First-principles data

isolated slab with 2 metal-atom layers built from bulk P42/nmc HfO2 in the (110) orientation, indexed on a 3.6 × 3.6 × 5.2 Å cell, bare, held to its symmetry | LDA on r²SCAN+rVV10 geometries (remark: not checked against measurements; keeps its phase only while its symmetry is held) | surface energy per unit area (mean of both faces) 3.04 J/m^2 | relative energy with the bulk monoclinic (P21/c) phase set to zero 2585.3 meV per cation | abs. face-to-face vacuum-level offset 0.00 eV
a free-standing (112) film of 8 cation layers cut from tetragonal (P42/nmc) ZrO2, indexed on a 3.6 × 3.6 × 5.2 Å cell, with 3 NH3 taken up on each face per 37 Å² cell | one-shot HSE06 on r²SCAN+rVV10 orbitals and geometries (remark: not checked against measurements; it may have no barrier to the lower form; only metastable) | surface energy per unit area (mean of both faces, relative to the crystal and free NH3 at 0 K) 0.42 J/m^2 | E − E_ref (ref.: bulk monoclinic P21/c with isolated NH3 at 0 K) 219.2 meV per cation | ΔE_ads per NH3 vs. the bare slab (exothermic if negative) -0.909 eV
unsupported 8-cation-layer Hf0.5Zr0.5O2 (011) slab cleaved from the monoclinic P21/c phase, Hf and Zr in alternate planes, with 3 × (O replaced by NH) on each face per 38 Å² cell | LDA on r²SCAN+rVV10 geometries (remark: not checked against measurements) | surface energy per unit area (mean of both faces, relative to the crystal and free NH3 and H2O at 0 K) 2.87 J/m^2 | excess energy over the bulk monoclinic (P21/c) polymorph and free NH3 and H2O molecules at 0 K 842.8 meV per cation | E(products) − E(reactants) per O replaced by NH when the bare slab reacts with NH3 and liberates H2O 0.873 eV